{"formula": "amorphous SiO2 with 4.1 OH/nm²", "case": "Mo(CO)6 adsorbed on a full inhibitor layer of butanoic acid (bound by nPrCOOH + OH* → C4H7O2* + H2O; 3.4 per nm²), less one molecule per cell,, 1.45 nm² cell", "xc": "transition-state theory on r²SCAN+rVV10", "remark": "not checked against measurements; one patch of a glass that a learned potential made; the slab has a lower form; with estimated vibrations", "Arrhenius Ea for molecular desorption at 250 °C [eV]": 0.59, "log10 of the pre-exponential factor for molecular desorption in s⁻¹ at 250 °C": 16.4, "log10 of the rate constant for non-dissociative desorption in s⁻¹ at 150 °C": 9.3, "log10 of the rate constant for non-dissociative desorption in s⁻¹ at 250 °C": 10.7, "log10 of the rate constant for non-dissociative desorption in s⁻¹ at 350 °C": 11.6}
{"formula": "V_O with added F near the a-SiO2/a-InGaZnO4 interface", "case": "3.1 Å into the amorphous InGaZnO4 from interface 2", "xc": "r²SCAN", "remark": "one site in one model; a lower structure may be missing; not checked against measurements", "dissociation energy for release of a free F atom, EF = E_VBM of a-InGaZnO4 [eV]": 4.26, "F binding energy with EF at midgap of a-InGaZnO4 (free-atom reference, positive = bound) [eV]": 5.01}
{"formula": "amorphous In-Ga-Zn oxide (In:Ga:Zn = 1:3:2)", "case": "In atom (neighbours O at 2.04, 2.10, 2.13 and 2.25 Å; nearest metal Ga at 3.07 Å; 2.04 Å from the defect) at an O vacancy (charge +1; the missing O was bonded to 2 In, 1 Ga and 1 Zn; nearest metals In at 2.0 Å, In at 2.0 Å, Ga at 2.2 Å, Zn at 2.5 Å and Zn at 3.6 Å)", "xc": "LAK on r²SCAN geometries", "remark": "not checked against measurements; a learned potential made the glass; the isotropic part lacks core polarization; this form is never the stable one in HSE06", "¹¹⁵In isotropic hyperfine coupling constant [MHz]": 916, "¹¹⁵In hyperfine coupling tensor principal component (smallest in magnitude) [MHz]": 883, "¹¹⁵In hyperfine coupling tensor principal component (intermediate in magnitude) [MHz]": 886, "largest-magnitude eigenvalue of the In-115 hyperfine matrix [MHz]": 978}
{"formula": "hexagonal Hg3Sr", "sg": "P63/mmc", "case": "r2SCAN structure", "xc": "r²SCAN + spin-orbit coupling", "average carrier speed at the Fermi level [×10⁵ m/s]": 6.60}